harmonic transition-state theory on r²SCAN+rVV10//rev-vdW-DF2 gives the reaction Ru(cymene)(chd)* → Ru(cyclo[CH2CHCHCHCHCH])(cymene)* + H* on Ru(10-15) precovered with 5.9 O per nm² (1.69 nm² cell, chd: 1,3-cyclohexadiene, cymene: p-cymene) (remark: the same calculation in rev-vdW-DF2 missed its lab check on clean surfaces' barriers; the barrier may be far too high, as the path may not begin at the reactant's lowest pose; the layer rearranges into a higher form than its reference, and a lower one may exist; the search may have missed a lower arrangement of the layer; may be too fast, as any rise to the separated fragments isn't counted) a log10 γ (reaction probability per gas-phase collision with the surface, no blocking by the layer, 300 °C) of 0.0. harmonic transition-state theory on optB88-vdW//rev-vdW-DF2 gives the reaction Rh(C2H4)2(Cp)* → Rh(C2H4)(Cp)* + C2H4* on Rh(211) precovered with 7.9 NH per nm² (1.78 nm² cell) (remark: the same calculation in rev-vdW-DF2 missed its lab check on clean surfaces' barriers; the layer rearranges into a higher form than its reference, and a lower one may exist; any barrier to entering the layer is left out; may be too fast, as any rise to the separated fragments isn't counted) a log10 γ (reaction probability per gas-phase collision with the surface, no blocking by the layer, 300 °C) of -6.7. harmonic transition-state theory on rev-vdW-DF2 gives the decomposition of surface-bound MoO$_{2}$Cl$_{2}$ to surface-bound MoOCl$_{2}$ and O on Mo(321) with 12.6 coadsorbed NH per nm² (1.11 nm² cell) (remark: this method missed its lab check on clean surfaces' barriers; the barrier may be far too high, as the path may not begin at the reactant's lowest pose; the layer rearranges into a higher form than its reference, and a lower one may exist; the barrier may be far too high, as the top wasn't joined to the reactant; no saddle, as the path falls straight to the products; may be too fast, as any rise to the separated fragments isn't counted) a log10 γ (reaction probability per gas-phase collision with the surface, no blocking by the layer, 300 °C) of 0.0. harmonic transition-state theory on rev-vdW-DF2 predicts that Si$_{3}$H$_{8}$* dissociation to SiH$_{3}$SiH$_{2}$SiH$_{2}$* and H* on the Ni/Si-terminated NiSi(111) surface at a preadsorbed CH$_{2}$CHCH$_{2}$ coverage of 1.7 nm⁻² (1.16 nm² cell) (remark: this method missed its lab check on clean surfaces' barriers; the saddle has no imaginary mode on a rigid slab; any barrier to entering the layer is left out; the saddle is mainly another motion than the bond's breaking) has a log10 γ (reaction probability per gas-phase collision with the surface, no blocking by the layer, 300 °C) of -0.3. harmonic transition-state theory on RPBE//rev-vdW-DF2 gives the splitting of surface-bound SiH$_{2}$I$_{2}$ into surface-bound SiH$_{2}$I and one iodine adatom on the Si termination of C54-TiSi$_{2}$(111) precovered with N(CH$_{3}$)$_{2}$ at an areal density of 3.7 nm⁻² (1.36 nm² cell) (remark: the layer rearranges into a higher form than its reference, and a lower one may exist; any barrier to entering the layer is left out) a log10 γ (reaction probability per gas-phase collision with the surface, no blocking by the layer, 300 °C) of -20.7. harmonic transition-state theory on RPBE//rev-vdW-DF2 gives Al(C$_{2}$H$_{5}$)$_{2}$Cl* → Al(C$_{2}$H$_{5}$)$_{2}$* + Cl* on Al/Sc-terminated Al$_{3}$Sc(111) (remark: no saddle was found on the path) a log₁₀ of the surface reaction probability per collision from the gas phase at 300 °C of -1.7. harmonic transition-state theory on optB88-vdW//rev-vdW-DF2 gives the elementary step Ni(PF$_{3}$)$_{4}$* → Ni(PF$_{3}$)$_{3}$* + PF$_{3}$* on NiAl(110) (Al/Ni termination) precovered with 4.9 Al(CH$_{3}$) per nm² (1.64 nm² cell) (remark: the same calculation in rev-vdW-DF2 missed its lab check on clean surfaces' barriers; any barrier to entering the layer is left out; only an estimate, as no saddle converged) a log10 γ (reaction probability per gas-phase collision with the surface, no blocking by the layer, 300 °C) of -3.5. harmonic transition-state theory on rev-vdW-DF2 predicts that the elementary step WOF$_{4}$* → WF$_{4}$* + O* on the Si termination of tetragonal WSi$_{2}$(112) at 6.4 nm⁻² Cl precoverage (1.24 nm² cell) (remark: this method missed its lab check on clean surfaces' barriers; the layer has a lower arrangement that the search missed; the saddle has no imaginary mode on a rigid slab; the surface itself rearranges; may include a further rebuilding of the surface; may be too fast, as any rise to the separated fragments isn't counted) has a log10 γ (reaction probability per gas-phase collision with the surface, no blocking by the layer, 300 °C) of -17.3. harmonic transition-state theory on r²SCAN+rVV10//rev-vdW-DF2 predicts that the Ti(CH$_{3}$)Cl$_{3}$* fragmentation step giving TiCl$_{3}$* + CH$_{3}$* on a Ti$_{5}$Si$_{3}$(0001) slab with an Si/Ti mixed termination (remark: the same calculation in rev-vdW-DF2 missed its lab check on barriers; a stray imaginary mode, so a lower structure may lie near; run without spin, with rev-vdW-DF2's change with spin added; the program warned about an electronic state; it probably has a faster way to split) has a log₁₀ of the surface reaction probability per collision from the gas phase at 300 °C of 0.0. harmonic transition-state theory on r²SCAN+rVV10//rev-vdW-DF2 predicts that the reaction SiH3CH3* → CH3* + SiH3* on Si-terminated tetragonal MoSi2(112) precovered with 19.4 Mo per nm² (1.24 nm² cell) (remark: the same calculation in rev-vdW-DF2 missed its lab check on clean surfaces' barriers) has a log₁₀ of the surface reaction probability per collision from the gas phase at 300 °C of 0.0. harmonic transition-state theory on optB88-vdW//rev-vdW-DF2 gives the reaction N2H4* → 2 NH2* on Ir(111) precovered with 1.9 hfac per nm² (1.61 nm² cell, hfac: hexafluoroacetylacetonate) (remark: the same calculation in rev-vdW-DF2 missed its lab check on clean surfaces' barriers; the barrier may be too low, as DFT didn't follow the whole path; any barrier to entering the layer is left out) a log10 γ (reaction probability per gas-phase collision with the surface, no blocking by the layer, 300 °C) of 0.0. harmonic transition-state theory on RPBE//rev-vdW-DF2 predicts that the reaction Cu(Me-amd)* → Cu(CH3NC(CH3)NCH2)* + H* on Al-terminated θ-CuAl2(001) precovered with 21.9 Cu per nm² (1.46 nm² cell, Me-amd: N,N'-dimethylacetamidinate) (remark: the layer has a lower arrangement that the search missed; the surface itself rearranges; counts from the reactant's rearranged layer; the top may be too high, as its layer is in a higher form than the reactant's; the layer is metastable; may be too fast, as any rise to the separated fragments isn't counted) has a log₁₀ of the surface reaction probability per collision from the gas phase at 300 °C of 0.0. harmonic transition-state theory on optB88-vdW//rev-vdW-DF2 gives the reaction Ti(CH3)Cl3* → TiCl3* + CH3* on Al-terminated γ-TiAl(110) precovered with 3.7 CH3CH(CH2)CH3 per nm² (1.37 nm² cell) (remark: the same calculation in rev-vdW-DF2 missed its lab check on clean surfaces' barriers; the saddle has no imaginary mode on a rigid slab; the layer rearranges into a higher form than its reference, and a lower one may exist; may include a further rebuilding of the surface; any barrier to entering the layer is left out; may be too fast, as any rise to the separated fragments isn't counted) a log10 γ (reaction probability per gas-phase collision with the surface, no blocking by the layer, 300 °C) of -7.7. harmonic transition-state theory on optB88-vdW//rev-vdW-DF2 gives the reaction Co(tmeda)Cl2* → Co(tmeda)Cl* + Cl* on Co/Si-terminated CoSi(100) precovered with 14.1 Si per nm² (1.56 nm² cell, tmeda: tetramethylethylenediamine) (remark: the same calculation in rev-vdW-DF2 missed its lab check on clean surfaces' barriers; the surface itself rearranges; may be too fast, as any rise to the separated fragments isn't counted) a log₁₀ of the surface reaction probability per collision from the gas phase at 300 °C of 0.0. harmonic transition-state theory on rev-vdW-DF2 predicts that the reaction SiH3Cl* → SiH3* + Cl* on Si-terminated TaSi2(10-12) precovered with 7.9 CH3 per nm² (1.53 nm² cell) (remark: this method missed its lab check on clean surfaces' barriers; the layer has a lower arrangement that the search missed; the barrier may be far too high, as the path may not begin at the reactant's lowest pose; the saddle has no imaginary mode on a rigid slab; the surface itself rearranges; further bonds break past the saddle) has a log10 γ (reaction probability per gas-phase collision with the surface, no blocking by the layer, 300 °C) of -9.3. harmonic transition-state theory on rev-vdW-DF2 gives Al(CH$_{3}$)$_{2}$Cl* → Al(CH$_{3}$)$_{2}$* + Cl* on Br-precovered, Al-terminated Al$_{3}$Ta(110) (7.2 Br/nm²) (1.4 nm² cell) (remark: this method missed its lab check on clean surfaces' barriers; the layer has a lower arrangement that the search missed; the surface itself rearranges; counts from the reactant's rearranged layer; may include a further rebuilding of the surface; any barrier to entering the layer is left out; may be too fast, as any rise to the separated fragments isn't counted) a log10 γ (reaction probability per gas-phase collision with the surface, no blocking by the layer, 300 °C) of -5.7. harmonic transition-state theory on rev-vdW-DF2 gives the reaction AlH(CH3)2* → AlH(CH3)* + CH3* on Al-terminated RuAl(100) precovered with 13.0 F per nm² (1.07 nm² cell) (remark: this method missed its lab check on clean surfaces' barriers; the barrier may be too high, as the path starts above the reactants' lowest state; the saddle has no imaginary mode on a rigid slab; the surface itself rearranges; the layer rearranges into a higher form than its reference, and a lower one may exist; any barrier to entering the layer is left out; the saddle is mainly another motion than the bond's breaking) a log10 γ (reaction probability per gas-phase collision with the surface, no blocking by the layer, 300 °C) of -3.7. harmonic transition-state theory on r²SCAN+rVV10//rev-vdW-DF2 gives dissociation of adsorbed Ni(CH$_{2}$CHCH$_{2}$)$_{2}$ into adsorbed Ni(CH$_{2}$CHCH$_{2}$)(CH$_{2}$CCH$_{2}$) and adsorbed H on Ni-terminated δ-Ni$_{2}$Si(100), axes ordered b < a < c, at a N(CH$_{3}$)$_{2}$ precoverage of 2.9 nm⁻² (1.05 nm² cell) (remark: the same calculation in rev-vdW-DF2 missed its lab check on clean surfaces' barriers; the layer rearranges into a higher form than its reference, and a lower one may exist; may be too fast, as any rise to the separated fragments isn't counted) a log10 γ (reaction probability per gas-phase collision with the surface, no blocking by the layer, 300 °C) of 0.0. harmonic transition-state theory on rev-vdW-DF2 gives the dissociation of adsorbed RhF$_{6}$ into adsorbed RhF$_{5}$ and F on Al/Rh-terminated RhAl(110) at a preadsorbed Rh coverage of 15.8 nm⁻² (1.01 nm² cell) (remark: this method missed its lab check on clean surfaces' barriers; the surface itself rearranges; may be too fast, as any rise to the separated fragments isn't counted) a log₁₀ of the surface reaction probability per collision from the gas phase at 300 °C of 0.0. harmonic transition-state theory on RPBE//rev-vdW-DF2 predicts that Nb(CH$_{3}$)$_{3}$Cl$_{2}$* → Nb(CH$_{2}$)(CH$_{3}$)$_{2}$Cl$_{2}$* + H* on I-precovered, Si-terminated NbSi$_{2}$(10$\bar{1}$2) (5.2 I/nm²) (1.53 nm² cell) (remark: may be too fast, as any rise to the separated fragments isn't counted) has a log10 γ (reaction probability per gas-phase collision with the surface, no blocking by the layer, 300 °C) of -23.5.